- Bi3InS6 in R3m: r²SCAN (remark: signs depend on the cell's orientation) second-harmonic coefficient (d22) -11.7 pm/V, second-harmonic coefficient (d31) 7.57 pm/V, second-harmonic coefficient (d33) 6.41 pm/V
- CsK2PdF5 in P4/mbm: r²SCAN rms displacement at 298 K (F, c) 0.144 Å, rms displacement at 298 K (F, perpendicular to c) 0.155 Å